DFT results

rhombohedral Cs2RbAg3As2 [R-3m]
functional: OFR2
CBM effective mass: 0.43 m₀

triclinic SrCaAs2P4 [P1]
functional: OFR2
CBM effective mass: 0.35 m₀

monoclinic InAlS3 [C2/m]
functional: r²SCAN+D3(BJ)-ATM
CBM effective mass: 0.30 m₀

Ba2CaTi3F18 [Immm]
functional: vdW-DF-cx
remark: doubtful
CBM effective mass: 8.89 m₀

NiO2 [P63mc]
functional: HSE06+D3
CBM effective mass: 0.85 m₀

β-Mg2P2O7 [C2/m]
functional: DFT-PBEsol
CBM effective mass: 0.46 m₀

monoclinic Ba2CuAsO [P2_1/m]
functional: DFT-PBEsol
remark: doubtful
CBM effective mass: 0.32 m₀

triclinic RbSeS2 [P1]
functional: DFT-PBEsol
CBM effective mass: 0.79 m₀